First-principles data

r2SCAN+rVV10 predicts that monoclinic CsRbAuAs (P2<sub>1</sub>/m) has an E<sub>f</sub> of -0.60 eV per atom. DFT-r2SCAN gives orthorhombic Co<sub>2</sub>AsP (Pmn2<sub>1</sub>) an E<sub>f</sub> of -0.33 eV per atom. DFT-r2SCAN predicts that monoclinic Sr<sub>3</sub>(SeO<sub>3</sub>)<sub>2</sub>I<sub>2</sub> (C2) has an E<sub>f</sub> of -2.06 eV per atom. r2SCAN+rVV10 gives monoclinic Rb<sub>2</sub>Cd<sub>2</sub>PuTe<sub>4</sub> (C2/m) an E<sub>f</sub> of -1.00 eV per atom. DFT-r2SCAN gives Sr5Au5Zn2 (C2/m) an E<sub>f</sub> of -0.67 eV per atom. r2SCAN+rVV10 gives monoclinic Tl<sub>3</sub>LaPu<sub>2</sub>Te<sub>6</sub> (C2/m) an E<sub>f</sub> of -1.14 eV per atom. DFT-r2SCAN predicts that tetragonal Sr<sub>2</sub>RhPd<sub>3</sub>Ge<sub>4</sub> (P-4m2) has an E<sub>f</sub> of -0.72 eV per atom. DFT-r2SCAN predicts that orthorhombic Y<sub>3</sub>Sc<sub>3</sub>IrGe<sub>2</sub> (Amm2) has an E<sub>f</sub> of -0.86 eV per atom. DFT-r2SCAN predicts that orthorhombic CaLa<sub>3</sub>Zn<sub>3</sub> (Cmmm) has an E<sub>f</sub> of -0.23 eV per atom. DFT-r2SCAN gives orthorhombic Mg<sub>3</sub>Pt<sub>2</sub> (Immm) an E<sub>f</sub> of -0.80 eV per atom. DFT-r2SCAN gives monoclinic ZrTiSi<sub>2</sub> (P2<sub>1</sub>/m) an E<sub>f</sub> of -0.85 eV per atom. r2SCAN+rVV10 gives C9H15CoNO7P2 (Cc) an E<sub>f</sub> of -0.67 eV per atom. DFT-r2SCAN predicts that CsCuF4 (I4/mcm) has an E<sub>f</sub> of -2.14 eV per atom. DFT-r2SCAN predicts that monoclinic K<sub>2</sub>PuO<sub>3</sub> (C2/m) has an E<sub>f</sub> of -2.56 eV per atom. DFT-r2SCAN gives hexagonal Sr<sub>3</sub>RhIn<sub>3</sub>Sn<sub>2</sub> (P-62m) an E<sub>f</sub> of -0.61 eV per atom. DFT-r2SCAN predicts that hexagonal SrCaPd<sub>4</sub>Ge<sub>2</sub> (P-6m2) has an E<sub>f</sub> of -0.70 eV per atom.